With r2SCAN, we obtain for Ba3Ga2Ge2 (Immm) (+2.4% biaxial strain in the (001) plane, other dimensions held) (remark: doubtful) a strain energy per atom of 9.352 meV per atom. With MACE-MPA-0 (machine-learned potential), we obtain for monoclinic La2CuP2O (#12) ((001) plane strained biaxially by -1.5%, remaining dimensions unchanged) a strain energy per atom of 6.612 meV per atom and an average in-plane normal stress (+ tensile, − compressive) of -3.684 GPa.